Computed values

Calculations on the reaction HF(g) → HF(surface, split or whole) on rearranged form of amorphous SiO2 with OH, after adsorbing 4.1 HF per nm² (1.45 nm² cell) with HSE06//r2SCAN+rVV10 (remark: not checked against measurements; a rebuilt layer, which a real surface needn't reach; one patch of a glass that a learned potential made) yield a mean energy change of the reaction on going from 2.8 nm⁻² to this coverage of -0.69 eV. With DFT (r2SCAN), we obtain for Si on Al's site next to a vacancy of Al in wurtzite AlN (P63mc) (charge +1, C1 symmetry, local vibrational mode: the only one, mainly a stretch of N-Si) (remark: the ground state's spin is unsure; may lie within the host's longitudinal optical band) a harmonic wavenumber ν̃ of 912 cm-1. With rev-vdW-DF2, we obtain for substitutional Zr at the Mo site 0.1 Å below the Mo/Si-terminated (110) surface of tetragonal MoSi₂ a h_Zr above the clean-surface top atomic plane of 0.32 angstrom, a displacement Δr of Zr from its nominal lattice site of 0.42 angstrom, a closest zirconium–silicon contact distance of 2.72 angstrom, a Bader effective charge of Zr of 1.15 e and a largest host-lattice atomic displacement u_max of 0.10 angstrom. Calculations on Se_O in cubic diindium trioxide (spin magnetic moments of 1 and 0 μB in charge states +3 and +2, respectively, metastable in charge state +3) with DD-r2SCAN (remark: it has rearranged away from the named sites; one charge is never the lowest (negative U); the host also self-traps holes; such barriers missed their lab check, and real ones can be far lower) yield a ΔEb for hole capture, q = +2 (classical, from potential energy curves along the configuration coordinate) of 0.04 eV and a hole capture barrier from Marcus theory (initial charge state +2) of 0.05 eV.